First-principles data

Within r2SCAN on HSE06 geometries, a calcium atom occupying an aluminum lattice site complexed with a magnesium atom occupying an aluminum lattice site in α-Al$_2$O$_3$ (R$\bar{3}$c) (charge -1, spin 1/2, about C1 symmetry, nucleus: Al with 6 O at 1.85 to 1.98 Å, 2.8 Å from the atom with the most spin) is found to have a ²⁷Al quadrupolar coupling constant of -2.14 MHz and a ∫(ρ↑ − ρ↓) dV over the atom's Voronoi cell of -0.004 electrons.
Within DD-PBE0 on HSE06 geometries, a carbon atom occupying a nitrogen lattice site complexed with a germanium atom occupying an aluminum lattice site in 2H-AlN (charge -1, spin 1/2, about Cs symmetry, nucleus: Al with 4 N at 1.87 to 1.91 Å, 2.95 Å from the atom with the most spin, mean of 2 alike) (remark: this charge is never the stable one) is found to have a ²⁷Al quadrupolar coupling constant of -3.58 MHz and a ∫(ρ↑ − ρ↓) dV over the atom's Voronoi cell of 0.032 electrons.